regular Ga-O bond near the interface of amorphous Al2O3 on β-Ga2O3(-201), 1.8 Å into the β-Ga2O3 from interface 1, total charge 0, reaction: Ga-O + H2 → Ga-H + H-O / r²SCAN (remark: one path at one site in one model; an end point may not be fully relaxed; the reactants have a lower arrangement; not checked against measurements) / energy of the reaction-path starting point relative to the neutral site and H2 at infinite separation: 2.17 eV
non-defective In–O linkage near the a-SiO2/a-InGaZnO4 heterointerface (model 2), 0.4 Å into the amorphous SiO2 from interface 1, total charge 0, reaction: among the atoms of In-O + H2, a step that breaks H-H and forms In-H and O-H / r²SCAN (remark: one path at one site in one model; not checked against measurements) / energy of the reaction-path starting point relative to the neutral site and H2 at infinite separation: 0.11 eV / E_FS − E(site⁰) − E(H2, gas): 1.46 eV
near-interfacial oxygen vacancy in the HfO2/Si(001) system, 0.3 Å into the amorphous HfO2 from interface 1, the upper (001) face of Si against HfO2, total charge 0, reaction: among the atoms of the O vacancy + H2, a step that breaks Si-H, Si-H and O-Hf and forms Si-H and Si-H / RPBE (remark: one path at one site in one model; not checked against measurements) / energy of the reaction-path starting point relative to the neutral site and H2 at infinite separation: 0.49 eV / E_FS − E(site⁰) − E(H2, gas): 0.80 eV
regular gallium-oxygen bond near the interface of amorphous Al2O3 on amorphous InGa3Zn2O8, 0.9 Å into the amorphous InGa3Zn2O8 from interface 2, total charge 0, reaction: Ga-O + H2 → Ga-H + H-O / r2SCAN+rVV10 (remark: one path at one site in one model; not checked against measurements) / energy of the reaction-path starting point relative to the neutral site and H2 at infinite separation: 0.43 eV / relative energy of the transition state (zero: separated neutral site and H2 gas molecule): 1.40 eV / E_FS − E(site⁰) − E(H2, gas): 1.11 eV
normal In-O bond near the interface of amorphous Al2O3 on bixbyite In2O3(001), 0.6 Å into the bixbyite In2O3 from interface 2, total charge 0, reaction: In-O + H2 → In-H + H-O / RPBE (remark: one path at one site in one model; not checked against measurements) / energy of the reaction-path starting point relative to the neutral site and H2 at infinite separation: 1.04 eV / relative energy of the transition state (zero: separated neutral site and H2 gas molecule): 2.46 eV
regular hafnium-oxygen bond near the interface of amorphous HfO2 on amorphous InGaZnO4, 2.3 Å into the amorphous HfO2 from interface 1, total charge 0, reaction: Hf-O + H2 → Hf-H + H-O / r²SCAN (remark: one path at one site in one model; not checked against measurements) / energy of the reaction-path starting point relative to the neutral site and H2 at infinite separation: 1.30 eV / relative energy of the transition state (zero: separated neutral site and H2 gas molecule): 1.68 eV / E_FS − E(site⁰) − E(H2, gas): 1.32 eV
regular indium-oxygen bond near the interface of amorphous HfO2 on amorphous In2O3, 1.1 Å into the amorphous In2O3 from interface 2, total charge 0, reaction: In-O + H2 → In-H + H-O / RPBE (remark: one path at one site in one model; an end point may not be fully relaxed; not checked against measurements) / energy of the reaction-path starting point relative to the neutral site and H2 at infinite separation: 1.20 eV / relative energy of the transition state (zero: separated neutral site and H2 gas molecule): 1.53 eV / E_FS − E(site⁰) − E(H2, gas): 0.97 eV
V_S center near the BN (hexagonal)/MoS2 (monolayer) interface, 1.5 Å into the monolayer MoS2 from interface 1, total charge 0, reaction: the S vacancy + H2 → 2 H on its cations / RPBE (remark: one path at one site in one model; may include a change elsewhere in the stack; not checked against measurements) / energy of the reaction-path starting point relative to the neutral site and H2 at infinite separation: 0.78 eV / relative energy of the transition state (zero: separated neutral site and H2 gas molecule): 1.10 eV / E_FS − E(site⁰) − E(H2, gas): 0.20 eV
an O vacancy near the interface of amorphous HfO2 on amorphous Al2O3, 5.0 Å into the amorphous Al2O3 from interface 1, total charge 0, reaction: the O vacancy + H2 → 2 H on its cations / r²SCAN (remark: one path at one site in one model; may include a change elsewhere in the stack; not checked against measurements) / energy of the reaction-path starting point relative to the neutral site and H2 at infinite separation: 2.78 eV / relative energy of the transition state (zero: separated neutral site and H2 gas molecule): 3.30 eV / E_FS − E(site⁰) − E(H2, gas): -0.38 eV
regular hafnium-oxygen bond near the interface of amorphous HfO2 on amorphous InGa3Zn2O8, 1.7 Å into the amorphous HfO2 from interface 1, total charge 0, reaction: Hf-O + H2 → Hf-H + H-O / HISS (remark: one path at one site in one model; not checked against measurements) / energy of the reaction-path starting point relative to the neutral site and H2 at infinite separation: 0.35 eV / relative energy of the transition state (zero: separated neutral site and H2 gas molecule): 1.72 eV / E_FS − E(site⁰) − E(H2, gas): 0.96 eV
a regular Si-O bond near the interface of SiO2 on Si0.75Ge0.25(001) strained to Si, 0.6 Å into the Si0.75Ge0.25 from interface 1, total charge 0, reaction: Si-O + H2 → Si-H + H-O / r2SCAN+rVV10 (remark: one path at one site in one model; the reactants have a lower arrangement; not checked against measurements) / energy of the reaction-path starting point relative to the neutral site and H2 at infinite separation: 0.12 eV
O vacancy near the interface of HfO2 on SiO2 on Si(110), 1.9 Å into the amorphous SiO2 from interface 1, the upper (110) face of Si against SiO2, total charge 0, reaction: Si-Si + H2 → Si-H + H-Si / r2SCAN+rVV10 (remark: one path at one site in one model; not checked against measurements) / energy of the reaction-path starting point relative to the neutral site and H2 at infinite separation: 0.29 eV / relative energy of the transition state (zero: separated neutral site and H2 gas molecule): 2.01 eV / E_FS − E(site⁰) − E(H2, gas): -0.19 eV
regular Si-O bond near the interface of orthorhombic Hf0.5Zr0.5O2(100) on amorphous SiO2, 0.6 Å into the amorphous SiO2 from interface 1, total charge 0, reaction: Si-O + H2 → Si-H + H-O / RPBE (remark: one path at one site in one model; may include a change elsewhere in the stack; not checked against measurements) / energy of the reaction-path starting point relative to the neutral site and H2 at infinite separation: 0.10 eV / relative energy of the transition state (zero: separated neutral site and H2 gas molecule): 2.83 eV / E_FS − E(site⁰) − E(H2, gas): 2.23 eV
a regular Ga-O bond near the interface of amorphous SiO2 on β-Ga2O3(-201), 0.0 Å into the β-Ga2O3 from interface 1, total charge 0, reaction: Ga-O + H2 → Ga-H + H-O / HSE06 (remark: one path at one site in one model; the bonds that change differ from those named; not checked against measurements) / energy of the reaction-path starting point relative to the neutral site and H2 at infinite separation: 0.71 eV / relative energy of the transition state (zero: separated neutral site and H2 gas molecule): 0.75 eV / E_FS − E(site⁰) − E(H2, gas): -0.30 eV
ordinary Si–Si bond in the vicinity of the interface of nitrided SiO2 with (001) silicon, 1.2 Å into the Si from interface 1, total charge 0, reaction: Si-Si + H2 → Si-H + H-Si / RPBE (remark: one path at one site in one model; not checked against measurements) / energy of the reaction-path starting point relative to the neutral site and H2 at infinite separation: 0.31 eV / relative energy of the transition state (zero: separated neutral site and H2 gas molecule): 2.46 eV / E_FS − E(site⁰) − E(H2, gas): 1.42 eV
regular zinc-oxygen bond near the interface of amorphous HfO2 on amorphous InGaZn4O7, 1.9 Å into the amorphous InGaZn4O7 from interface 2, total charge 0, reaction: Zn-O + H2 → Zn-H + H-O / r²SCAN (remark: one path at one site in one model; may include a change elsewhere in the stack; not checked against measurements) / energy of the reaction-path starting point relative to the neutral site and H2 at infinite separation: 0.11 eV / relative energy of the transition state (zero: separated neutral site and H2 gas molecule): 0.86 eV / E_FS − E(site⁰) − E(H2, gas): 0.70 eV